crystal, case, functional, remark, result
am-Al2O3 with a surface OH concentration of 7.2 per nm², "Zr atom (bonded to 4 N, and to O of the surface) of intact adsorbed Zr(NMe2)4, coverage 0.45 per nm²", HSE06 ΔSCF on r2SCAN+rVV10 geometries, "not checked against measurements; one small patch, and a learned potential made the glass; the surface is metastable, as it has a lower form; at best metastable, as a reacted form is lower; less sure for a transition metal in a compound", CLS of Zr 3d5/2 relative to Zr coordinated to 4 N in Zr(NMe2)4 vapour 0.65 eV
bare (-111) surface of monoclinic ZrO2, "surface Zr atom (bonded to 6 O, and to Cl of the adsorbate; 1.3 Å below the adsorbate-free surface's top heavy atom; one of 4 alike) beside the adsorbed product of the step TiCl3* → TiCl2* + Cl* (earlier: TiCl4 dissociates at its bond to Cl), coverage 0.75 per nm²", PBEsol ΔSCF on r2SCAN+rVV10 geometries, "its lab check passed, but had no case like this; the product may have lower forms; less sure for a transition metal in a compound", Zr 3d5/2 chemical shift referenced to the substrate's own Zr 3d5/2 line 0.16 eV